compound  symmetry  theory  shear modulus (Hill average) [GPa]  Young's modulus (Hill average) [GPa]  highest zone-centre vibration of the computed cell [cm⁻¹]  energy of mixing from ZnInAsTe and ZnInPTe in the R3m structure [meV/atom]  Poisson's ratio (Hill average)  longitudinal speed of sound in a polycrystal [km/s]
Zn3In3As2PTe3  Cm  MACE-MPA-0+D3(BJ) (machine-learned potential)  21.85  58.26  322.4  -5.037  0.333  4.001